Computed values

Formula & Space group & Case & Functional & Remark & Result \\
\hline
Al$_{2}$MgN$_{4}$Si & Pmn2$_{1}$ & - & r²SCAN & - & net magnetization 0.00 μB/atom \\
Ca$_{5}$Co$_{3}$O$_{16}$Si$_{4}$ & P-1 & - & r²SCAN+U & - & formation energy per atom -2.93 eV atom⁻¹ \\
CoNbO$_{7}$Sr$_{3}$ & Aea2 & - & r²SCAN & - & ρ 5.41 g/cm³; decomposition energy (negative if stable) 47 meV atom⁻¹; crystal binding energy relative to isolated atoms 5.81 eV atom⁻¹ \\
magnesium tin nitride & I-42d & - & r²SCAN & - & formation energy per atom -0.48 eV atom⁻¹ \\
B$_{6}$Ta$_{5}$ & Cmmm & - & r²SCAN & - & formation energy per atom -0.85 eV atom⁻¹ \\
CN$_{3}$Zr$_{4}$ & R-3m & - & the RPA on the bulk modulus (on r²SCAN's orbitals) & - & B$_{RPA}$ 259 GPa \\
SrV2H6 & P6/mmm & - & r²SCAN & - & volume 10.4 Å^3/atom \\
BeCaHP & P3m1 & - & r²SCAN & - & ρ 2.49 g/cm³; decomposition energy (negative if stable) -94 meV atom⁻¹; crystal binding energy relative to isolated atoms 3.79 eV atom⁻¹ \\
CsTb2Ag3Se5 & Cmcm & - & r²SCAN+rVV10 & - & elastic shear modulus 23 GPa; E 61 GPa \\
Ag$_{2}$AlBS$_{4}$ & I-4 & - & r²SCAN & - & elastic shear modulus 23 GPa; E 64 GPa \\
Ba$_{2}$O$_{3}$Sr & Immm & - & HISS & - & HISS-predicted energy gap 4.16 eV; calculated E$_{g}$^dir − E$_{g}$ (HISS) 0.00 eV \\
MnPt$_{2}$Sc & P4/mmm & - & r²SCAN & - & volume 15.9 Å^3/atom \\
1T-vanadium diselenide & - & - & r²SCAN+rVV10 & the magnetic order is undecided & highest magnetic moment on any atom 1.23 μ_B; magnetisation μ$_{0M}$ 0.20 T; absolute DOS spin polarization at E$_{F}$ 83 %; min(E$_{non}$-FM) − E$_{FM}$ 3 meV per magnetic atom \\
Tb5GeSi2 & I4/mcm & - & r²SCAN & 4f moments left out; the magnetic order is undecided & highest magnetic moment on any atom 0.18 μ_B; magnetisation μ$_{0M}$ 0.08 T; absolute DOS spin polarization at E$_{F}$ 52 %; min(E$_{non}$-FM) − E$_{FM}$ 2 meV per magnetic atom \\
HfRhZn & Cmcm & - & r²SCAN & - & ρ 11.66 g/cm³; decomposition energy (negative if stable) -36 meV atom⁻¹; crystal binding energy relative to isolated atoms 5.17 eV atom⁻¹; total density of states (TDOS) at E$_{F}$ 0.42 per eV per atom \\
layered LiMoO$_{2}$ & R-3m & - & r²SCAN+rVV10 & - & compression modulus 186 GPa \\
B$_{2}$O$_{6}$SrZr & R-3 & - & r²SCAN & - & ρ 4.02 g/cm³; decomposition energy (negative if stable) -3 meV atom⁻¹; crystal binding energy relative to isolated atoms 6.86 eV atom⁻¹ \\
Mg6Se5S & C2/m & - & r²SCAN+rVV10 & - & ρ 4.00 g/cm³; decomposition energy (negative if stable) 6 meV atom⁻¹; crystal binding energy relative to isolated atoms 3.79 eV atom⁻¹ \\
Au$_{2}$InRh & P4/mmm & - & r²SCAN, quasi-harmonic to first order & - & direction-averaged linear expansion coefficient α$_{L}$(300 K) computed with the r2SCAN functional 14.5 ppm/°C; average linear thermal expansion coefficient from 300 to 1000 K calculated with r2SCAN 14.7 ppm/°C; Grüneisen γ (300 K, r²SCAN) 2.88; (∂P/∂T)_V at 300 K (r2SCAN) 6.87 MPa/K; coefficient of thermal expansion α$_{a}$ in the a direction at 300 K calculated with r2SCAN 14.7 ppm/°C; coefficient of thermal expansion α$_{b}$ in the b direction at 300 K calculated with r2SCAN 14.7 ppm/°C \\
Br3Cl & Amm2 & - & rev-vdW-DF2 & - & volume 29.9 Å^3/atom \\
AsCaGeNi$_{2}$(105) surface & I4mm & spin-restricted & r²SCAN & - & surface energy γ 0.99 J/m^2 \\
Mo$_{2}$O$_{11}$V$_{2}$ & R-3m & - & r²SCAN+U & - & compression modulus 58 GPa \\
MnOs(110) surface & Pm-3m & - & r²SCAN & - & surface energy γ 2.83 J/m^2 \\
EuGa$_{4}$(101) surface & I4/mmm & - & r²SCAN & - & E$_{vac}$ − E$_{F}$ 3.18 eV \\